Computed values

In3AlP4 (space group Pmm2), neutral P vacancy (next to 4 In), 32-atom cell by DFT-PBE (remark: doubtful: the moment doesn't fit the electron count, so bands are partly filled on this k-mesh) → net spin moment of the cell 0.847 μB, largest spin moment on one atom 0.034 μB
BiSb3Se3Te3 (space group Cm), 2D sheet, 2-layer slab by HSE06@PBE → computed smallest direct gap 0.700 eV
rock-salt AgCl (space group Fm-3m), neutral Cl vacancy, 32-atom cell, Ag-rich by RPBE → formation energy 0.81 eV
Na2BrCl (space group P4/mmm), neutral interstitial Li atom (Li_i), 32-atom host supercell, chemical potentials taken from the elemental phases by DFT-PBEsol → formation energy 1.40 eV
Ga2AlAs2Sb (space group Pmn21), P substituting for Sb, 1 in 4 by DFT-PBEsol → substitution energy -0.57 eV
Ga2Al2AsSb3 (space group Cm) by DFT-PBEsol → formation energy -0.17 eV per atom
TiMoC (space group P3m1), (11-20) surface, 6.0 Å film by DFT-PBEsol → density of states within about 0.2 eV of the Fermi level 0.870 states/eV per atom
WMoS2Se2 (space group Cm), 2D sheet, number of layers: 1 by GLLB-SC → electron effective mass 0.41 electron masses
WVS2Se2 (space group P3m1), Nb substitutional on W (Nb_W), 1 out of 4 by PBE+D3(BJ) → lattice constant a 3.240 Å, lattice constant c 12.09 Å, mean distance from the doped site to its 6 nearest neighbours 2.502 Å, change in volume per atom 0.759 %
PtPdGeSi (space group Pmn2_1) by DFT-PBE → density of states within about 0.2 eV of the Fermi level 0.255 states/eV per atom
SrSnF4 (space group R-3m), S substitutional on F (S_F) (next to 3 Sn and 1 Sr), 1 out of 16 by DFT-PBEsol → lattice constant a 4.188 Å, lattice constant c 19.84 Å, mean distance from the doped site to its 4 nearest neighbours 2.681 Å, change in volume per atom 4.392 %
Ge5Si3 (space group P3m1), neutral Ge vacancy (site 4 of 5), 32-atom cell, Ge-rich by DFT-PBEsol (remark: doubtful) → formation energy 2.26 eV